Hf_In-V_O in bixbyite In2O3 (Ia-3) (indium site having 6 oxygen neighbours, mean distance 2.19 Å, excess of spin-up over spin-down worth 0 μB at charge +3 and 1 μB at charge +2) was studied in r2SCAN (remark: the pair isn't bound at some charges; the host also self-traps holes; such energies were too low in their lab check), where its vertical emission energy if radiative (hole capture at charge +2) equals 0.93 eV.
the Ge(OSiH3)(SiH3)2-SiH3 + H2O2 reaction in water (Ge–Si bond oxidation, cluster model of SiGe under native oxide) (1 M etchant, +3 explicit H2O, multi-step oxidation) was studied in PBE0-D3(BJ)/SMD//B3LYP-D4 (remark: this method missed its lab check; the change with temperature is unreliable; ωB97M-V's barriers for Ge and SiGe are far above those from measured etch rates), where its log10 of the Eyring rate per bond in s⁻¹ (80 °C, 1 mol/L of etchant) equals -3.0.
Within r2SCAN on r2SCAN+rVV10 geometries, the adsorbed product of the step C5H5* → C5H4* + H* (earlier: Cp is adsorbed alone) on bare Rh(111) (coverage 1.01 per nm²) (remark: the product may have lower forms) is found to have a work function with the adsorbate of 4.47 eV.
the gas-phase proton-transfer reaction Ru(OH)Cl3 + H2O → Ru(OH)2Cl2 + HCl was studied in ωB97M-V//ωB97X-D3(BJ) (remark: this method missed its lab check on transition metals' reaction enthalpies), where its reaction enthalpy at 298 K equals 10.3 kJ/mol, its Gibbs energy of reaction at 100 °C and 1 bar equals 16.1 kJ/mol, its Gibbs energy of reaction at 200 °C and 1 bar equals 17.3 kJ/mol, its Gibbs energy of reaction at 300 °C and 1 bar equals 18.5 kJ/mol and its Gibbs energy of reaction at 400 °C and 1 bar equals 19.6 kJ/mol.
a near-interface H interstitial at coherently strained In0.5Ga0.5As on InP(001) (7.0 Å deep on the InP side of interface 1, q = +1 bonds to 1 P, q = -1 bonds to 1 In) was studied in HISS (remark: one site in one model; a metastable level in HSE06; its depth differs with its charge; the same calculation in HSE06 missed its lab check), where its transition level above valence band of In0.5Ga0.5As (0/-1) equals 0.69 eV.
The band of the symmetric C-H stretch of CH3 bonded to Al (one mode per cell) at the reacting site after the step AlMe3 → AlMe2* + Me* on bare Ru(0001) (1.0 nm² cell) was studied in r2SCAN+rVV10 (remark: the product may have lower forms), where its mean length of the stretching bonds equals 1.095 Å and its Cartesian force constant between the bond's two atoms (along the bond) equals 29.9 eV/Å².
Within r2SCAN, Cl_i in Ag (Fm-3m) (energetically preferred site, Cl with 6 neighboring Ag) (remark: rough, from a coarse k-mesh) is found to have a relaxation volume of 32.6 Å³.
Sb substituting for W in amorphous WSi2 (averaged over sites) was studied in RPBE on r2SCAN geometries (remark: not checked against measurements; a learned potential made the glass), where its substitution energy (against bulk Sb and bulk W) equals 2.84 eV.
Within r2SCAN+rVV10, the reaction Si-N + H2S → Si-SH + H-N of one molecule with one Si-N bond in a-Si2N2O (at one 1.69 Å bond picked as typical, with the attacked Si bonded to 3 N and 1 O, and the leaving N to 3 Si at angles of 121° and 139° to the bond, with the molecule beside it, before it reacts) (remark: a learned potential made the glass; other bonds change too) is found to have a distance from the attacked Si to the leaving N of 1.73 Å, a distance from the attacked Si to the molecule's S of 2.40 Å, a distance from the molecule's S to the transferred H of 1.34 Å and a distance from the leaving N to the transferred H of 2.52 Å.
In at the coincidence-site interface formed by joining Mo(110) to Ru(0001) (substituting on the most compressed Mo site, solute coverage 1 atom/1.05 nm², coincidence of 15:16 surface cells, twist angle 24.7°, in-plane strain in Ru of 3% and 0.9%) was studied in r2SCAN (remark: not checked against measurements; an idealized interface, with no sites tried inside the Ru), where its segregation energy from a substitutional site in bulk Mo (negative if bound) equals -0.25 eV.
The reaction H2S → SH* + H* (dissociative adsorption) on clean r-TiO2(110) (lateral cell area of 1.15 nm²) was studied in r2SCAN+rVV10 (remark: sensitive to the slab's thickness), where its length of the new H-O bond in the product equals 0.98 Å and its length of the new S-Ti bond in the product equals 2.36 Å.
Within r2SCAN, C at a vacancy trap on the Ti sublattice of TiAlN2 (I41/amd) (1-fold N-coordinated C, single Al-on-Ti antisite, off-lattice N host atoms) is found to have a vibrational energy ħω of C in the fixed host (lowest of three modes) of 80 meV, a vibrational energy ħω of C in the fixed host (middle of three modes) of 94 meV and a vibrational energy ħω of C in the fixed host (highest of three modes) of 131 meV.